{"compound": "AlTa11N12", "space_group": "R32", "system": "(10-10) surface", "method": "DFT (LDA)", "work function Φ [eV]": 4.79}
{"compound": "Rh3TlPbSe2", "space_group": "R-3m", "system": "(01-15) surface", "method": "r²SCAN+rVV10", "work function Φ [eV]": 4.52}
{"compound": "Dy₂Ta₃Ge₄", "space_group": "Pnma", "system": "(010)-oriented surface", "method": "DFT (r2SCAN)", "work function Φ [eV]": 4.41}
{"compound": "TaNi", "space_group": "R-3m", "system": "(01-18) surface", "method": "DFT (r2SCAN)", "work function Φ [eV]": 4.08}
{"compound": "Pt₈Cd", "space_group": "I4/mmm", "system": "(211)-oriented surface", "method": "DFT (r2SCAN)", "work function Φ [eV]": 5.01}
{"compound": "V₅Ga₂C₃", "space_group": "R3̄m", "system": "(011̄2)-oriented surface", "method": "DFT (r2SCAN)", "work function Φ [eV]": 4.27}
{"compound": "BaPd₅", "space_group": "P6/mmm", "system": "(213̄1)-oriented surface", "method": "DFT (r2SCAN)", "work function Φ [eV]": 3.89}
{"compound": "Sc₆Sb₅Te", "space_group": "C2/m", "system": "(101̄)-oriented surface", "method": "r²SCAN+rVV10", "work function Φ [eV]": 4.00}
{"compound": "LaPd₂Al₂", "space_group": "P4/nmm", "system": "(101)-oriented surface", "method": "DFT (r2SCAN)", "work function Φ [eV]": 3.11}
{"compound": "BaAl11", "space_group": "I41/amd", "system": "(210) surface", "method": "DFT (r2SCAN)", "work function Φ [eV]": 3.88}
{"compound": "ScNiP", "space_group": "Pnma", "system": "(210)-oriented surface, ISPIN = 1", "method": "DFT (PBEsol)", "work function Φ [eV]": 3.87}
{"compound": "AuCu3-type YIn3", "space_group": "Pm-3m", "system": "(211) surface", "method": "DFT (r2SCAN)", "work function Φ [eV]": 3.80}
{"compound": "TiZn₂Ga", "space_group": "P4/mmm", "system": "(211)-oriented surface", "method": "DFT (r2SCAN)", "work function Φ [eV]": 4.16}
{"compound": "Pr2Al2Ge", "space_group": "Immm", "system": "(110) surface", "method": "DFT (r2SCAN)", "work function Φ [eV]": 3.74}
{"compound": "MoRh₆Sn", "space_group": "P4/mmm", "system": "(113)-oriented surface", "method": "DFT (r2SCAN)", "work function Φ [eV]": 4.67}
{"compound": "Hf₃CS₃", "space_group": "I4₁32", "system": "(110)-oriented surface", "method": "DFT (r2SCAN)", "work function Φ [eV]": 4.62}